According to RPBE//rev-vdW-DF2, the bond-breaking step that turns adsorbed H2O into adsorbed OH plus hydrogen adatom on Co/Si-terminated CoSi2(110) has an activation energy (E_a) relative to the adsorbed reactant state of 0.75 eV and an energy of the activated complex relative to the reactant in the gas phase of 0.55 eV.
At the r2SCAN+rVV10 level, PCl3 on clean TiN(100) (coverage 0.86 per nm², reacted: split into PCl2 (on Ti) and Cl (on Ti), 1 P-Cl bond opened) shows a nonlocal dispersion contribution to the adsorption energy of -0.49 eV.